First-principles data

The (001) facet of r-Al₂Ti (18.1-Å-thick slab) was studied in DFT-PBE, where its E_vac − EF equals 4.00 eV.

The (110) facet of C11b tungsten silicide (11.3-Å-thick slab) was studied in optB88-vdW, where its E_vac − EF equals 4.51 eV. In the lab, WSi2 (I4/mmm) shows a work function of 4.62 eV.

The (110) facet of tetragonal CNNbZr (P4/mmm) (4.6-Å-thick slab) was studied in DFT-PBE, where its E_vac − EF equals 2.82 eV.

A (111) thin film of MnNi₃ (t ≈ 8 Å, outermost Ni atoms replaced with Pt) was studied in DFT-PBEsol, where its E_vac − EF equals 5.46 eV.

Within AM05, the (101) facet of tetragonal dizirconium silicide (I4/mcm) (10.3-Å-thick slab) is found to have an E_vac − EF of 2.86 eV.

Within DFT-PBEsol, the (110) facet of cubic yttrium platinum antimonide (F4̄3m) (11.5-Å-thick slab) is found to have an E_vac − EF of 3.67 eV.

The (111) surface of Cu (Fm-3m) (8.4 Å film) was studied in DFT (LDA), where its E_vac − EF equals 5.19 eV. In the lab, the (111) surface of Cu (Fm-3m) shows a work function of 4.94 eV (fcc, single crystal, (111) face, photoemission).

Within r2SCAN+rVV10, the (010) facet of orthorhombic NiPtSi₂ (Pmc2₁) (5.8-Å-thick slab) is found to have an E_vac − EF of 4.81 eV.

A (10-10) film of WMoGe2 (about 8 Å thick, with Si for the outermost Ge) was studied in DFT (LDA), where its E_vac − EF equals 4.75 eV.

Within DFT-PBEsol, the (110) facet of orthorhombic AgCuIn₄ (Cmme) (4.7-Å-thick slab) is found to have an E_vac − EF of 4.28 eV.

Within PW91, the (010) surface of WMoGeSi3 (Amm2) (9.2 Å film) is found to have an E_vac − EF of 4.36 eV.

The (010) facet of orthorhombic N₃NbTiZr (Imm2) (6.6-Å-thick slab) was studied in DFT-PBE, where its E_vac − EF equals 2.74 eV.